r2SCAN run on F-43m ZnSe with [Cl_Se] = 1.4×10²¹ cm⁻³ (6.25% of Se sites), periodically doped with neutral impurities, r2SCAN cell parameters from before doping, excluding SOC (remark: not checked against measurements) finished: dopant scattering potential for electrons (rms matrix element times cell volume, between states 1.11 Å⁻¹ apart and 1.25 eV from the band edge) = 46 eV Å³
HSE06 on r²SCAN geometries run on F-43m BAs with [S_As] = 2.3×10²¹ cm⁻³ (6.25% of As sites), periodically doped with neutral impurities, r2SCAN cell parameters from before doping, excluding SOC (remark: not checked against measurements) finished: dopant scattering potential for electrons (rms matrix element times cell volume, between states 1.31 Å⁻¹ apart and 0.22 eV from the band edge) = 21 eV Å³
TASK on r²SCAN geometries run on BP (space group F-43m) doped with 6.7×10²⁰ cm⁻³ Se occupying 1.56% of the P sublattice, periodically doped with neutral impurities, r2SCAN cell parameters from before doping, excluding SOC (remark: not checked against measurements) finished: dopant scattering potential for electrons (rms matrix element times cell volume, between states 0.69 Å⁻¹ apart and 0.04 eV from the band edge) = 6 eV Å³
r2SCAN run on Zn2SnO4 (P4122) with 3.12% H substitution for O (1.5×10²¹ cm⁻³), neutral charge state, periodic dopant images, 3 Zn and 1 Sn nearest neighbours, cell held at the pristine r2SCAN lattice, site symmetry 1, SOC neglected (remark: not checked against measurements) finished: dopant scattering potential for electrons (rms matrix element times cell volume, between states 0.81 Å⁻¹ apart and 1.69 eV from the band edge) = 170 eV Å³
r2SCAN run on N-site-doped GaN (P63mc, [As]/([As]+[N]) = 6.25%, N_As = 2.7×10²¹ cm⁻³), periodically doped with neutral impurities, r2SCAN cell parameters from before doping, excluding SOC (remark: not checked against measurements) finished: dopant scattering potential for electrons (rms matrix element times cell volume, between states 0.61 Å⁻¹ apart and 1.21 eV from the band edge) = 52 eV Å³
LAK on r²SCAN geometries run on F-43m BAs with [Te_As] = 2.3×10²¹ cm⁻³ (6.25% of As sites), periodically doped with neutral impurities, r2SCAN cell parameters from before doping, excluding SOC (remark: not checked against measurements) finished: dopant scattering potential for electrons (rms matrix element times cell volume, between states 1.31 Å⁻¹ apart and 0.22 eV from the band edge) = 5 eV Å³
r2SCAN run on F-43m BAs with [Si_B] = 1.1×10²¹ cm⁻³ (3.12% of B sites), periodically doped with neutral impurities, r2SCAN cell parameters from before doping, excluding SOC (remark: not checked against measurements) finished: dopant scattering potential for electrons (rms matrix element times cell volume, between states 0.66 Å⁻¹ apart and 0.01 eV from the band edge) = 17 eV Å³
LAK on r²SCAN geometries run on Sn-doped rutile GeO2 (P42/mnm) with 2.08% of the Ge sites substituted (7.5×10²⁰ cm⁻³), periodically doped with neutral impurities, r2SCAN cell parameters from before doping, excluding SOC (remark: not checked against measurements) finished: dopant scattering potential for electrons (rms matrix element times cell volume, between states 0.62 Å⁻¹ apart and 1.07 eV from the band edge) = 8 eV Å³
LAK on r²SCAN geometries run on Zn-site-doped ZnO (P63mc, [Mn]/([Mn]+[Zn]) = 6.25%, N_Mn = 2.6×10²¹ cm⁻³), periodically doped with neutral impurities, r2SCAN cell parameters from before doping, excluding SOC (remark: not checked against measurements) finished: dopant scattering potential for electrons (rms matrix element times cell volume, between states 0.60 Å⁻¹ apart and 1.05 eV from the band edge) = 23 eV Å³
TASK on r²SCAN geometries run on Pb-doped 4H-SiC (P6₃mc, 1.3×10²¹ cm⁻³, 2.78% of C sites substituted), periodically repeated neutral dopants, h site coordinated by 4 Si, r2SCAN lattice constants of the pristine host, site symmetry 3m, no SOC (remark: not checked against measurements; another form is close in energy, and other methods may prefer it) finished: dopant scattering potential for electrons (rms matrix element times cell volume, between states 0.79 Å⁻¹ apart and 0.40 eV from the band edge) = 94 eV Å³
r2SCAN run on Zn2SnO4 (P4122) with Mo on 6.25% of the Zn sites (1.5×10²¹ cm⁻³), periodic array of neutral dopants, site beside 6 O, at the undoped r2SCAN lattice, no spin-orbit coupling (remark: not checked against measurements) finished: dopant scattering potential for electrons (rms matrix element times cell volume, between states 0.81 Å⁻¹ apart and 1.69 eV from the band edge) = 11 eV Å³
HSE06 on r²SCAN geometries run on Ga-site-doped GaN (P63mc, [Zr]/([Zr]+[Ga]) = 6.25%, N_Zr = 2.7×10²¹ cm⁻³), periodically doped with neutral impurities, r2SCAN cell parameters from before doping, excluding SOC (remark: not checked against measurements; dopant states pin the Fermi level, so the carrier count is an estimate) finished: dopant scattering potential for electrons (rms matrix element times cell volume, between states 0.61 Å⁻¹ apart and 1.21 eV from the band edge) = 38 eV Å³
LAK on r²SCAN geometries run on Zn2SnO4 (P4122) with Ge on 3.12% of the Zn sites (7.7×10²⁰ cm⁻³), periodic array of neutral dopants, site beside 6 O, at the undoped r2SCAN lattice, site symmetry 2, no spin-orbit coupling (remark: not checked against measurements; another form is close in energy, and other methods may prefer it) finished: dopant scattering potential for electrons (rms matrix element times cell volume, between states 0.63 Å⁻¹ apart and 1.11 eV from the band edge) = 120 eV Å³
HSE06 on r²SCAN geometries run on CdTe (space group F-43m) doped with 9.0×10²⁰ cm⁻³ I occupying 6.25% of the Te sublattice, neutral dopant repeated periodically, cell clamped at the dopant-free r2SCAN+rVV10 lattice, SO coupling ignored (remark: not checked against measurements) finished: dopant scattering potential for electrons (rms matrix element times cell volume, between states 0.96 Å⁻¹ apart and 1.06 eV from the band edge) = 22 eV Å³
TASK on r²SCAN geometries run on BAs (F-43m) with Se on 3.12% of the As sites (1.1×10²¹ cm⁻³), periodic array of neutral dopants, at the undoped r2SCAN lattice, no spin-orbit coupling (remark: not checked against measurements) finished: dopant scattering potential for electrons (rms matrix element times cell volume, between states 0.66 Å⁻¹ apart and 0.01 eV from the band edge) = 6 eV Å³
TASK on r²SCAN geometries run on heavily selenium-doped β-Ga2O3 (C2/m) with dopants occupying 5.56% of the oxygen sites (3.2×10²¹ atoms/cm³), periodic charge-neutral dopants, site bordering 3 Ga (1 fourfold-coordinated), lattice of the undoped crystal from r2SCAN, no spin-orbit coupling (remark: not checked against measurements) finished: dopant scattering potential for electrons (rms matrix element times cell volume, between states 0.87 Å⁻¹ apart and 1.74 eV from the band edge) = 12 eV Å³
HSE06 on r²SCAN geometries run on Mo-doped rutile GeO2 (P42/mnm) with 4.17% of the Ge sites substituted (1.5×10²¹ cm⁻³), periodically doped with neutral impurities, r2SCAN cell parameters from before doping, excluding SOC (remark: not checked against measurements) finished: dopant scattering potential for electrons (rms matrix element times cell volume, between states 0.73 Å⁻¹ apart and 1.54 eV from the band edge) = 40 eV Å³
TASK on r²SCAN geometries run on α-phase Ga2O3 (R-3c) where Ge occupies 1.56% of the Ga sites, dopant density 6.5 × 10²⁰ cm⁻³, periodically doped with neutral impurities, r2SCAN cell parameters from before doping, excluding SOC (remark: not checked against measurements) finished: dopant scattering potential for electrons (rms matrix element times cell volume, between states 0.59 Å⁻¹ apart and 1.04 eV from the band edge) = 90 eV Å³
r2SCAN run on F-doped rutile GeO2 (P42/mnm) with 3.12% of the O sites substituted (2.2×10²¹ cm⁻³), periodically doped with neutral impurities, r2SCAN cell parameters from before doping, excluding SOC (remark: not checked against measurements) finished: dopant scattering potential for electrons (rms matrix element times cell volume, between states 0.90 Å⁻¹ apart and 1.89 eV from the band edge) = 31 eV Å³
HSE06 on r²SCAN geometries run on MgZnO2 (Pmc2₁) with 3.12% F substitution for O (1.3×10²¹ cm⁻³), ordered alloy, periodic array of neutral dopants, site beside 2 Mg and 2 Zn, at the undoped r2SCAN lattice, site symmetry m, no spin-orbit coupling (remark: not checked against measurements; another form is close in energy, and other methods may prefer it) finished: dopant scattering potential for electrons (rms matrix element times cell volume, between states 0.74 Å⁻¹ apart and 1.26 eV from the band edge) = 46 eV Å³